PdCu5Zn6 in Cmmm, (010) surface, 5.7 Å film / DFT-PBEsol / computed energy gap 0.0 eV
Co6CuAg in Pmm2 / HSE12 / computed energy gap 0.0 eV
CuGeSiP3 in Cm, no. 8 / DFT (r2SCAN) / computed energy gap 0.0 eV
Mg2PtPd3 (100) in Cmmm, no. 65, 6.0 Å film / v2-sregTM / computed energy gap 0.0 eV